| Compound | Space group | System | Theory | Remark | Result |
|---|---|---|---|---|---|
| NbSi2 (niobium disilicide) | P6222 | Cu on the Si site | optB86b-vdW on r2SCAN geometries | not checked against measurements | Cu impurity formation energy, referenced to bulk Cu and bulk Si 1.11 eV |
| missing O atom with N added, near the boundary of amorphous HfO2 on amorphous InGaZn4O7 | - | 1.0 Å deep in a-HfO2, measured from interface 1 | HISS | one site in one model; a metastable level in HSE06; includes a wider rearrangement of the stack; the same calculation in HSE06 missed its lab check | (+5/+4) charge transition level above the VBM of amorphous InGaZn4O7 2.81 eV |
| entrance-channel complex of the gas-phase Sn(CH3O)3(CH3) + CH3OH → Sn(CH3O)4 + CH4 protolysis | - | 2S+1 = 1 | ωB97X-D3(BJ) | - | relative entropy at 298 K and 1 bar (vs. separated reactants) -154.2 J/(mol K); Hirshfeld charge of the first reactant fragment -0.12 e |
| AlCl2I adsorbed on Al/Cu-terminated η2-CuAl(001) (axes b < c < a) | - | - | r2SCAN+rVV10//rev-vdW-DF2 | the same calculation in rev-vdW-DF2 missed its lab check | adsorption energy E_ads (negative = bound) -2.42 eV; formation energy taking Al(s), HCl(g), HI(g) and H2(g) as the reference states -5.44 eV |
| β-Si3N4(0001) (NH2: 6.0 nm⁻², NH: 6.0 nm⁻²) | - | band of the bend of SiH bonded to two Cl and N (mixed with the symmetric Si-N stretch of NH bonded to two Si; skeletal bend at SiH bonded to two Cl and N; the lower in wavenumber of 2 such; one mode per cell) at the reacting site after the step N-H* + SiHCl3 → N-SiHCl2* + HCl, lateral cell size 1.5 nm² | rev-vdW-DF2 | not checked against measurements; the product may have lower forms | IR band intensity per simulation cell (electric field along the surface normal) 14 km/mol |
| amorphous multicomponent oxide with In, Ga and Zn cations in a mole ratio of 2:3:1 | - | In atom (bonded to 6 O; 2.56 Å from the defect) at an O vacancy holding two H (charge +2; as one H on metal and a hydroxyl; the missing O was bonded to 2 In and 1 Ga; nearest metals Ga at 1.8 Å, In at 2.1 Å, In at 2.5 Å, Ga at 2.9 Å and Zn at 3.1 Å) | LAK on r2SCAN geometries | such values missed their lab check, which had only other elements; a learned potential made the glass | C_Q(¹¹⁵In) -240 MHz |
| Al(C2H5)3Cl adsorbed on Al-terminated D023-ZrAl3(110) | - | - | rev-vdW-DF2 | this method missed its lab check | formation energy taking Al(s), CH4(g), HCl(g) and H2(g) as the reference states 1.68 eV |
| a-Si2N2O terminated by NH2 (1.7 nm⁻²), OH (3.4 nm⁻²) and NH (3.4 nm⁻²) | - | intact adsorbed AlMe2Cl, adsorbed at an areal density of 0.85/nm² | r2SCAN on r2SCAN+rVV10 geometries | one small patch, and a learned potential made the glass; the surface is metastable, as it has a lower form | E_vac(with adsorbate) − E_vac(without adsorbate) 0.53 eV |
| polar Pca2₁ Hf0.5Zr0.5O2 containing Ba on 3.12% of cation sites together with compensating O-site vacancies on 1.56% of O sites | - | +2% biaxially strained (001) film, disorder represented by a single Zr16Hf15BaO63 SQS, concerted polarization flip, polar and spacer layers exchanging roles | r2SCAN+rVV10 | not checked against measurements; the path passes a structure below both polar states | barrier height for polarization switching 23.0 meV per formula unit |
| reaction AlH2(EtCp)* → AlH2* + (EtCp)* on Al/Co-terminated CoAl(110) | - | - | harmonic transition-state theory on RPBE//rev-vdW-DF2 | an adsorbate's ring lies on the surface, and has nearly left its metal; the saddle has no imaginary mode on a rigid slab; may include the slab's own magnetism | log10 of the rate constant of the forward reaction in s⁻¹ at 200 °C 9.4; log10 of the rate constant of the forward reaction in s⁻¹ at 300 °C 10.1; log10 of the rate constant of the forward reaction in s⁻¹ at 400 °C 10.6 |
| reaction OH* → H* + O* on Si/Ti-terminated C54-TiSi2(131) (axes a < b < c) | - | - | rev-vdW-DF2 | this method missed its lab check; the surface itself rearranges | forward barrier Ea,fwd, referenced to the adsorbed reactant 0.88 eV |
| amorphous HfO2 sandwiched between W(110) electrodes with 6.2 additional O atoms/nm² | - | O atom (bonded to 4 Hf at 2.11 to 2.32 Å; 2.5 Å from the defect's centre; 3.5 Å into the amorphous HfO2 from the electrode's outer plane) at H on O's site (1.3 Å outside the electrode's outer plane) in a stack | r2SCAN ΔSCF | atoms' shifts narrowly missed their lab check; one small model of the interface; the stack has a lower, rebuilt form; the oxide's binding energies are probably too high | O 1s BE (vs. EF, calibrated to one measured line) 531.24 eV |
| bare CoO(100) surface | - | top Co atom (originally bonded to 5 O) carrying 2 Cl and 1 py (the surface has 2 H on its O atoms; py = pyridine), lateral cell area of 1.42 nm² | r2SCAN+rVV10 | - | Bader charge q of the cobalt atom 1.16 e; overall QTAIM (Bader) charge of the ligands -1.29 e; outward displacement of the Co atom 2.01 Å; d_min(Co–surface) 1.90 Å; CN of Co to the surface (remaining bonds, excluding ligands) 1 |
| amorphous In-Ga-Zn oxide (In:Ga:Zn = 2:1:2) | - | interstitial H (charge -1) | r2SCAN | not checked against measurements; a learned potential made the glass; without the cell's charged background, about 0.2 eV higher per unit of positive charge; with the core hole its sign may differ; some sites aren't minima in HSE06; some sites include a lasting rearrangement of the glass; most sites probably have a lower form | initial-state ΔEB(O 1s) (mean for the defect's O neighbors within 4 Å, referenced to the same atoms in the defect-free cell, averaged over 28 sites) -0.09 eV; initial-state O 1s BE shift (avg. over O within 4 Å of the defect vs. same atoms without it, min. of 28 sites) -0.22 eV; initial-state O 1s binding energy shift (averaged over O atoms within 4 Å of the defect, relative to the same atoms in the defect-free structure, maximum of 28 sites) 0.06 eV |
| the reaction MoO2(acac)2* → MoO2(CH3C(O)CC(CH3)O)(acac)* + H* on Mo(110) precovered with 24.0 B per nm² | - | 1.75 nm² cell, acac: acetylacetonate | r2SCAN+rVV10//rev-vdW-DF2 | the same calculation in rev-vdW-DF2 missed its lab check on clean surfaces' barriers; a ligand has nearly left the adsorbed molecule; the barrier may be too high, as the path starts above the reactants' lowest state; the search may have missed a lower arrangement of the layer | forward barrier Ea,fwd, referenced to the adsorbed reactant 1.98 eV |
| amorphous Al2O3 on amorphous InGa3Zn2O8 | - | Ga atom (bonded to 4 O at 1.80 to 1.87 Å; 2.0 Å from the defect's centre; 5.2 Å into the amorphous InGa3Zn2O8 from the interface) at an O vacancy (charge +2; 6.5 Å into the amorphous InGa3Zn2O8 from the interface) in a stack | HSE06 ΔSCF | atoms' shifts narrowly missed their lab check; one small model of the interface; includes a wider rearrangement of the stack; atoms move off their sites | defect-induced shift in the Ga 2p binding energy of the same atom 1.12 eV |
| H2 on Ru/Si-terminated RuSi(110) (CsCl type) with 14.4 Si/nm² precoverage | - | simulation cell of 0.97 nm² in the surface plane | rev-vdW-DF2 | this method missed its lab check on clean surfaces | adsorption energy E_ads (negative = bound) -0.06 eV |
| tetragonal STO | I4/mcm | vanadium on the Ti site, charge 0, spin 1/2, about C1 symmetry, nucleus: O with 1 Ti at 1.89 Å, 1 V at 2.02 Å and 2 Sr at 2.69 to 2.70 Å, 2.02 Å from the atom with the most spin | r2SCAN on HSE06 geometries | some of the distortion may be the host's own; in a test radical the isotropic part was over 25% off the all-electron value | isotropic ¹⁷O HFCC 1.83 MHz; uniaxial hyperfine constant b of the oxygen-17 nucleus (A∥ = a + 2b) -0.35 MHz |
| amorphous InGaZnO4 | - | Ga atom (bonded to 4 O; 3.61 Å from the defect) at interstitial H (charge -1; as H on metal; nearest metals Ga at 1.7 Å, Zn at 1.7 Å, Zn at 2.7 Å, Ga at 3.3 Å and Ga at 3.3 Å) | LAK on r2SCAN geometries | such values missed their lab check; a learned potential made the glass; usually not the lowest form at this charge; includes a lasting rearrangement of the glass | NQCC C_Q for Ga-71 24.9 MHz |
| a single Au adatom at an A step (with a square microfacet) of Hf(0001) | - | - | r2SCAN+rVV10 | this method missed its lab check on barriers; the slab's magnetism may be an artefact | upper-terrace surface diffusion activation energy, hop mechanism 0.259 eV; step-edge diffusion barrier (hopping along the step's foot) 0.486 eV; hopping barrier for interlayer transport down the step, measured from the upper-edge site 0.509 eV; Ehrlich-Schwoebel (ES) barrier, hopping mechanism, as descent saddle minus terrace saddle 0.396 eV; push-out barrier for step descent, from the upper edge 0.937 eV; Ehrlich-Schwoebel (ES) barrier, exchange mechanism, as descent saddle minus terrace saddle 0.824 eV |
| single Zn adatom at a type-A step edge (square microfacet) of Co(0001) | - | - | RPBE | the same calculation in r2SCAN+rVV10 missed its lab check on barriers | upper-terrace surface diffusion activation energy, hop mechanism 0.038 eV; step-edge diffusion barrier (hopping along the step's foot) 0.204 eV; hopping barrier for interlayer transport down the step, measured from the upper-edge site 0.254 eV; Ehrlich-Schwoebel (ES) barrier, hopping mechanism, as descent saddle minus terrace saddle 0.207 eV; push-out barrier for step descent, from the upper edge 0.681 eV; Ehrlich-Schwoebel (ES) barrier, exchange mechanism, as descent saddle minus terrace saddle 0.634 eV |
| LaAlO3 (amorphous) | - | reaction Al-O + H2 → Al-H + H-O of one molecule with one Al-O bond, for one 1.78 Å Al–O bond chosen for a low-energy transition state, attacked Al bonded to 4 O, leaving O bonded to 3 Al and 1 La at 91°, 92° and 175° to that bond | r2SCAN+rVV10 | a learned potential made the glass | computed band gap Eg at Γ of the pristine host (no molecule present) 4.15 eV; computed Eg(Γ) of the cell in the reactant complex 4.21 eV |
| anatase TiO2 supercell of 16 formula units with 1 Bi and 1 Ta substituting for Ti | - | most stable of the configurations tested, unstressed, P1 space group, axes in the ideal anatase setting with a ≤ b | PBEsol on r2SCAN+rVV10 geometries | not checked against measurements | average BEC of Ta along a 7.28 e; mean Ta BEC along b 6.82 e; site-averaged BEC of Ta along c 6.93 e; average BEC of O along a -3.14 e; mean O BEC along b -3.15 e; site-averaged BEC of O along c -2.76 e |
| V_O defect in the interface region of a-HfO2 on a-Al2O3 | - | distance to interface 1 = 5.0 Å, in a-Al2O3, Al coordination number 3 | r2SCAN | one site in one model; a metastable level in HSE06; includes a wider rearrangement of the stack; not converged with the cell's size; an unsure charge correction; the same calculation in HSE06 missed its lab check | (+1/0) charge transition level above the VBM of amorphous HfO2 2.49 eV |
| aqueous conversion of [Hf(C2H4NO2)(C2H5NO2)(OH)(H2O)3]²⁺ (pentagonal bipyramidal, singlet, ligand bound by 1 amine N and 2 carboxyl O, protonated at amine N) to [Hf(C2H5NO2)2(OH)2(H2O)2]²⁺ (pentagonal bipyramidal, singlet, ligand bound by 3 carboxyl O, protonated at amine N ×2) | - | balanced by liquid water; ligand, in any protonation state: glycinate | PBE0-D3(BJ)/SMD//B3LYP-D4 with no outer waters | not checked against measurements | standard Gibbs energy change at 25 °C 0.4 kJ/mol |
| the gas-phase protolysis Sn(N(CH3)2)4 + HCOOH → Sn(N(CH3)2)3(HCOO) + HN(CH3)2 | - | - | ωB97X-D3(BJ) | - | internuclear separation of the reacting Sn–N bond in the first reactant 2.01 Å; Mayer bond index for the Sn-N bond that reacts in the first reactant 0.87; Hirshfeld atomic charge on tin in reactant 1 0.66 e; H–O interatomic distance for the bond undergoing reaction in the second reactant 0.97 Å; Mayer bond order of the reacting H-O bond in the second reactant 0.95 |
| fluorine interstitial in an amorphous Al2O3 capacitor stack with Ru(0001) electrodes | - | 3.5 Å deep in the electrode from interface 2, areal density 10.5×10¹³ cm⁻² | r2SCAN | one site in one model; only its sign was checked against measurements | Δφbn (positive if EWF rises) -0.06 eV |
| clean α-Al2O3(1-102) surface | - | ordered monolayer of the phosphonic acid C12H27O3P (R-PO(OH)2 → RPO3H* + H*, R = dodecyl, H* on a surface anion), Γ = 2.74 molecules nm⁻², 2/cell | rev-vdW-DF2 | not checked against measurements; protons moved, so the layer isn't quite the equation's product | per-molecule reaction energy ΔEr (from the uncoated surface and gaseous reactant, ΔEr < 0 favorable) -4.86 eV; energy change per unit area on reaction of the gas with the uncoated surface (negative if energy is released) -13.3 eV/nm² |
| MgZnSe2 | P-4m2 | I on Se's site, an ordered alloy, in the growth that favours it most, with chemical potentials relative to the elements of -1.19 eV for I and -1.66 eV for Se | r2SCAN+rVV10 with HSE06 band edges + a hydrogenic model with r2SCAN's band mass | not converged with the cell's size; not checked against measurements | E_f(q = 0, EF = E_VBM) 1.68 eV |
| SiH3SiH2SiH2 on the Co/Si-terminated CoSi(100) surface at an initial Si adatom coverage of 13.7 nm⁻² | - | simulation cell of 1.17 nm² in the surface plane | optB88-vdW//rev-vdW-DF2 | the same calculation in rev-vdW-DF2 missed its lab check on clean surfaces | ΔE_form (ref. SiH4(g) and H2(g)) -1.03 eV |
| gaseous B(OMe)3 | - | name: trimethoxyborane | G0W0@ωB97X-D3(BJ)//ωB97X-D3(BJ) | - | IE of occupied level 1, numbered from the top with degenerate levels merged 10.9 eV; IE of occupied level 2, numbered from the top with degenerate levels merged 12.0 eV; IE of occupied level 3, numbered from the top with degenerate levels merged 12.4 eV; IE of occupied level 4, numbered from the top with degenerate levels merged 12.5 eV; IE of occupied level 5, numbered from the top with degenerate levels merged 14.8 eV; IE of occupied level 6, numbered from the top with degenerate levels merged 15.2 eV |
| gas-phase abstraction reaction between Al(N(CH3)2)3 and hydrogen atoms producing Al(CH3NCH2)(N(CH3)2)2 plus H2 | - | - | PBE0-D3(BJ)//ωB97X-D3(BJ) | the same calculation in ωB97M-V missed its lab check on activation energies | Δ‡H at 298 K (doublet PES, referenced to separated reactants) -3.7 kJ/mol |